DFT results

Crystal; Space group; System; Method; Result
β-PbO; -; gap: HSE06, wavelength: 589, thickness: 500; r²SCAN+rVV10 with independent particles and HSE06's gap; independent-particle electronic dielectric constant 6.03
CsBr4Cl; No. 11; -; r²SCAN+rVV10 with independent particles and HSE06's gap; "independent-particle electronic dielectric constant 4.29; Abbe number 9.3; difference in optical absorption threshold between polarizations 0.38 eV; photovoltaic efficiency limit for an absorber thickness of 500 nm 1.8 %; linear absorption coefficient at a wavelength of 589 nm 0.00 per μm"
As8O11; No. 1; -; r²SCAN with independent particles and G0W0's gap; "independent-particle electronic dielectric constant 3.59; Abbe number 29.7; difference in optical absorption threshold between polarizations 0.38 eV; linear absorption coefficient at a wavelength of 230 nm 26.57 per μm"
Li2CuVS4; No. 111; -; an independent-particle absorption spectrum (r²SCAN+rVV10, shifted to HSE06's gap); "independent-particle electronic dielectric constant 4.87; IPA birefringence Δn(0) in the static limit 0.253; n(0) (IPA) 2.21; difference in optical absorption threshold between polarizations 0.08 eV; calculated offset of the absorption edge above E_g 0.53 eV"
Ca(SCN)2; No. 113; gap: HSE06, wavelength: 546, thickness: 500; r²SCAN with independent particles and HSE06's gap; independent-particle electronic dielectric constant 3.88
SbSeI; P3m1; gap: own, wavelength: 589, thickness: 500; r²SCAN+D4 with independent particles and r²SCAN+D4's gap; independent-particle electronic dielectric constant 12.48
LiCuZrS3; No. 36; gap: HSE06, wavelength: 589, thickness: 500; r²SCAN+rVV10 with independent particles and HSE06's gap; independent-particle electronic dielectric constant 8.04
NaCa2BiH2; No. 63; -; r²SCAN with independent particles and r²SCAN's gap; "independent-particle electronic dielectric constant 7.53; difference in optical absorption threshold between polarizations 0.16 eV"
CaSn(AsO4)2; No. 12; -; r²SCAN with independent particles and HSE06's gap; "independent-particle electronic dielectric constant 3.07; Abbe number 45.8; difference in optical absorption threshold between polarizations 1.02 eV; linear absorption coefficient at a wavelength of 589 nm 0.00 per μm"
Hf2SeS3; No. 166; -; r²SCAN+rVV10 with independent particles and r²SCAN+rVV10's gap; "independent-particle electronic dielectric constant 8.71; difference in optical absorption threshold between polarizations 0.44 eV"
RbSbS2; No. 15; gap: HSE06, wavelength: 589, thickness: 500; r²SCAN with independent particles and HSE06's gap; independent-particle electronic dielectric constant 5.12
CdSb2O6; No. 162; -; an independent-particle absorption spectrum (r²SCAN, shifted to HSE06's gap); "independent-particle electronic dielectric constant 3.63; IPA birefringence Δn(0) in the static limit 0.062; n(0) (IPA) 1.90; Abbe number 34.7; difference in optical absorption threshold between polarizations 0.32 eV; calculated offset of the absorption edge above E_g 0.34 eV"
K3TaSe4; I-43m; -; r²SCAN with independent particles and HSE06's gap; "independent-particle electronic dielectric constant 4.51; Abbe number 7.7; difference in optical absorption threshold between polarizations 0.00 eV; photovoltaic efficiency limit for an absorber thickness of 500 nm 6.4 %; linear absorption coefficient at a wavelength of 589 nm 0.00 per μm"
K2NiP2; No. 63; gap: HSE06, wavelength: 589, thickness: 500; r²SCAN+rVV10 with independent particles and HSE06's gap; independent-particle electronic dielectric constant 6.88
Cd2(O2)F2; P21/c; -; an independent-particle absorption spectrum (r²SCAN, shifted to HSE06's gap); "independent-particle electronic dielectric constant 3.00; Abbe number 38.8; difference in optical absorption threshold between polarizations 0.61 eV; calculated offset of the absorption edge above E_g 0.99 eV"
Sr5Hg7Ti12O36; No. 71; -; r²SCAN with independent particles and HSE06's gap; "independent-particle electronic dielectric constant 6.00; Abbe number 12.8; difference in optical absorption threshold between polarizations 0.26 eV; photovoltaic efficiency limit for an absorber thickness of 500 nm 2.6 %"